Calculated properties

When the reaction Cl(g) → Cl(surface) on Cl/O/Ru(0001) coadsorption system (7.9 Cl/nm² added to 1/4 ML of hcp-site O in a 2×2 pattern) (1.01 nm² cell) is calculated with rev-vdW-DF2//r2SCAN+rVV10 (remark: r2SCAN+rVV10 missed its lab check), the mean ΔE_rxn from zero up to this coverage is -3.29 eV. We ran optB88-vdW//rev-vdW-DF2 on the surface reaction SiHI(a) → SiH(a) + I(a) on the Si termination of hexagonal MoSi2(10-11) (remark: not checked against measurements; the surface itself rearranges) and found that its energy of reaction with all species adsorbed separately is -0.50 eV. When the O_i–O_i center in diamond cubic silicon (Fd-3m) (charge 0, atom: O with 2 Si at 1.62 to 1.65 Å, part of the defect) is calculated with HSE06 ΔSCF on r2SCAN geometries (remark: such values missed their lab check; one k-point can split like atoms by about 0.3 eV), the O 1s XPS chemical shift vs. interstitial O (q = 0) is 0.04 eV. When the etch step (*N)3SiF + HF(g) → (*N)2SiF2 + *NH (HF breaking the Si-N back bond) on a-Si3N4 surface at coverages of 4.3 nm⁻² for NH2 and 4.3 nm⁻² for NH (at the Si that starts bonded to F at 1.61, N at 1.74, N at 1.74 and N at 1.75 Å, whose 1.75 Å bond breaks, 1.16 nm² cell) is calculated with r2SCAN+rVV10 (remark: one patch of a glass that a learned potential made; one site of one small amorphous model; the surface is metastable, as it has a lower form), the calculated electronic band gap of the thin slab prior to the step, with surface states included is 3.86 eV. We ran ωB97M-V/C-PCM//B3LYP-D4 on the aqueous oxidation of the Si-Ge bond of SiH2(GeH3)-GeH3 (a cluster model of SiGe) by ClO⁻ (3 further explicit waters, etchant at 1 mol/L, multistep oxidation) (remark: this method missed its lab check; ωB97M-V's barriers for Ge and SiGe are far above those from measured etch rates) and found that its Gibbs free energy barrier at 25 °C (largest rise from the reactants or any preceding minimum) is 55.0 kJ/mol and its lg(k/s⁻¹) per bond from Eyring theory at 25 °C and c(etchant) = 1 mol/L is 3.2. We ran HSE06 ΔSCF on a Si atom (bonded to 2 O at 1.63 to 1.64 Å and 2 Si at 2.32 to 2.37 Å; 4.1 Å from the defect's centre; 0.6 Å into the Si from the Si/SiO2 interface at the channel's upper face) at interstitial H (charge -1; 2.2 Å into the amorphous SiO2 from the Si/SiO2 interface at the channel's upper face) in a stack of film of HfO2 on SiO2-covered Si(001) (remark: atoms' shifts narrowly missed their lab check; one small model of the interface; includes a wider rearrangement of the stack; the frozen core made Si's shifts 12% too large in test molecules) and found that its Si 2p CLS vs. the average BE inside defect-free Si is 1.67 eV. We ran r2SCAN ΔSCF on an O atom (of a hydroxyl; neighbours Ga at 1.86 Å (which has 4 O), Ga at 1.90 Å (4 O); H at 1.033 Å; 1.03 Å from the defect) at interstitial H (charge +1; as a hydroxyl; nearest metals Ga at 2.3 Å, Ga at 2.3 Å, Zn at 2.5 Å, In at 2.9 Å and In at 3.0 Å) in low-density non-crystalline InGaZnO4 (mass density 5.53 g/cm³) (remark: a learned potential made the glass; includes a lasting rearrangement of the glass; without the cell's charged background, about 0.2 eV higher per unit of positive charge) and found that its O 1s binding energy relative to the average for oxygen in the defect-free film is 1.35 eV. When the etch step (*O)2SiF2 + HF(g) → (*O)SiF3 + *OH (HF breaking the Si-O back bond, with a neighbouring group of the surface as the proton's relay) on SiO2(0001) (α-quartz) with a surface hydroxyl density of 9.7 nm⁻² in the form of geminal silanols (1.44 nm² cell) is calculated with RPBE//r2SCAN+rVV10 (remark: not checked against measurements), the adsorption energy of the reactant in the initial state, negative when bound is -0.22 eV, the reaction energy relative to the separated reactants is 0.40 eV and the reaction energy from the separated reactants to the product, at the best site found is 0.10 eV.